We ran DFT-PBE on CdGeN2 (P3m1, #156) (+3% biaxial strain in the (0001) plane, other dimensions held) and found that its average nearest-neighbour interatomic distance is 1.978 Å.
When HfSTe (P3m1, #156) is calculated with DFT (LDA), the density of electronic states g(E) within roughly 0.4 eV on either side of the Fermi level is 0.236 states/eV per atom.
We ran DFT-PBE on LiTlTaP3 (Ama2, #40) (remark: doubtful: it includes the strain energy of another functional's geometry) and found that its formation energy per atom is -0.12 eV per atom.
When La2Y2N3F3 (Pm) (+1.6% uniaxial strain along [001]) is calculated with HSE06@PBE, the calculated energy gap is 3.02 eV.
When Mn2Rh3Au3 (P-4m2) is calculated with DFT-PBE, the total magnetic moment per atom is 0.98 μ_B/atom.
We ran AM05 on Au3Sb (Pmm2, #25) and found that its cell volume per atom is 19.0 Å³/atom.
We ran MACE-MPA-0 (machine-learned potential) on Zn2HfSiO6 (R3) and found that its cell volume per atom is 10.6 Å³/atom.
We ran DFT (LDA) on In2Ga2SSe3 (P3m1, #156) and found that its direction-averaged hole mass mh (harmonic mean) is 0.315 m_0.